crystal & symmetry & case & theory & remark & surface formation energy [J/m^2] \\
\hline
InSn$_5$ & Cmmm & (0 1 0) facet, 21.6-Å-thick slab & LDA (VWN) & doubtful: it includes the strain energy of another functional's geometry & 0.66 \\
LaCu3Ge2 & P63/mmc & (10-10) surface, 3.5 Å film & DFT-r2SCAN & - & 1.26 \\
Ba$_4$SSe$_3$ & R-3m & (11-20) facet, 9.2-Å-thick slab & PET-MAD-S 1.6 (machine-learned potential) & - & 0.69 \\
HfZr$_2$Rh$_3$ & Immm & (0 0 1) facet, 14.9-Å-thick slab & PET-OMAD-S (machine-learned potential) & - & 1.52 \\
CdZnS2 & Cm & (010) surface, 7.9 Å film & PBEsol+D3 & doubtful: it includes the strain energy of another functional's geometry & 0.68 \\
TiTa$_5$W$_6$ & Immm & (0 0 1) facet, 13.6-Å-thick slab & MACE-MPA-0 (machine-learned potential) & - & 2.86 \\
In$_2$Al$_3$Sb$_5$ & I-4m2 & (1 0 0) facet, 6.7-Å-thick slab & DFT-r2SCAN & - & 0.59 \\
Ti$_5$WGe$_2$Si$_2$ & Cmmm & (0 1 0) facet, 4.4-Å-thick slab & PET-OMat-S (machine-learned potential) & - & 1.17 \\
K2HOBr & P21/m & (010) surface, 4.2 Å film & r²SCAN+D3(BJ)-ATM & - & 0.33 \\
Co$_3$Ag$_2$Al & C2/m & (1 0 0) facet, 12.2-Å-thick slab & SOGGA & doubtful: it includes the strain energy of another functional's geometry & 2.02 \\
lithium orthoniobate & Pmn2$_1$ & (0 1 0) facet, 11.2-Å-thick slab & mBEEF & doubtful: it includes the strain energy of another functional's geometry & 0.48 \\
Ag$_2$BiSbSe$_4$ & Imma & (1 1 0) facet, 8.6-Å-thick slab & DFT-HSE06 & - & 0.18 \\
Co$_4$Cu & I4/m & (1 0 1) facet, 8.9-Å-thick slab & r²SCAN+rVV10 & doubtful: it includes the strain energy of another functional's geometry & 2.91 \\
Ge$_2$Si$_7$C & R3m & (11-20) facet, 5.6-Å-thick slab & PET-OMAD-S (machine-learned potential) & - & 1.02 \\
LiTlZnSe$_2$ & C2/m & (0 1 0) facet, 4.1-Å-thick slab & PET-MAD-S 1.6 (machine-learned potential) & - & 0.33 \\
Fr$_2$Te$_3$ & Cmc2$_1$ & (1 1 0) facet, 20.8-Å-thick slab & r²SCAN+D4 & - & 0.20 \\
strontium diphosphate & C2/m & (1 1 0) facet, 17.0-Å-thick slab & SevenNet-0+D3(BJ) (machine-learned potential) & - & 0.69 \\
TiNb2C & P63/mmc & (10-10) surface, 13.3 Å film & DFT-r2SCAN & - & 2.64 \\
CsRbBi$_2$S$_4$ & C2 & (1 0 0) facet, 15.7-Å-thick slab & DFT-PBEsol & - & 0.16 \\
K$_2$VCl$_3$F & Immm & (0 1 0) facet, 12.2-Å-thick slab & DFT-HSE06 & not the ground state & 0.27 \\
Ba$_3$Sr$_2$In$_4$ & P-3m1 & (10-11) facet, 18.4-Å-thick slab & DFT-PBEsol & - & 0.62 \\
Ga$_3$AlBAs$_5$ & Imm2 & (1 0 0) facet, 3.8-Å-thick slab & r²SCAN+D3(BJ) & - & 0.72 \\
W2Mo8Cr & C2/m & (100) surface, 15.3 Å film & MACE-MPA-0 (machine-learned potential) & - & 3.50 \\
Sr$_4$IrAu & P4/mmm & (1 0 1) facet, 12.7-Å-thick slab & DFT (LDA) & doubtful: it includes the strain energy of another functional's geometry & 0.76 \\
AgCu$_2$Sn$_4$ & R-3m & (10-11) facet, 7.4-Å-thick slab & DFT-HSE06 & doubtful: it includes the strain energy of another functional's geometry & 0.57 \\
ZrCoGa & P-62m & (10-10) facet, 13.9-Å-thick slab & DFT-PBEsol & - & 2.11 \\
Mg$_3$La$_2$Zn$_3$ & R3m & (11-20) facet, 12.5-Å-thick slab & DFT-HSE06 & doubtful: it includes the strain energy of another functional's geometry & 0.95 \\
CoAl3 & P42/mnm & (100) surface, 12.4 Å film & DFT (LDA) & doubtful: it includes the strain energy of another functional's geometry & 2.18 \\
AgCuIn2Bi2 & F222 & (110) surface, 7.2 Å film & DFT (LDA) & doubtful: it includes the strain energy of another functional's geometry & 0.60 \\
Hf$_3$ZrC$_2$Sn$_2$ & P3m1 & (11-20) facet, 8.3-Å-thick slab & DFT-PBEsol & - & 2.23 \\
Pt$_4$NiAg & P4/mmm & (1 0 1) facet, 8.0-Å-thick slab & DFT-r2SCAN & - & 1.86 \\
Fe$_2$Al$_3$ & I4/mmm & (0 0 1) facet, 14.2-Å-thick slab & MACE-MPA-0 (machine-learned potential) & - & 1.14 \\